DFT results

Calculations on a 4H-Ge(0001) slab (19.7 Å film with H-terminated surfaces) with r2SCAN+D3(BJ) yield an ionization potential of 4.41 eV.
Calculations on Mo<sub>2</sub>TaNbO<sub>8</sub> (Cmm2) with DFT (LDA) yield a theoretical band-gap energy of 0.00 eV.